DFT results

TiGeO4 (I4_1md) by DD-RSH-CAM with spin-orbit coupling => calculated bandgap energy 4.2 eV
Ca4MnO5 (R-3m) by HSE06 => calculated bandgap energy 4.3 eV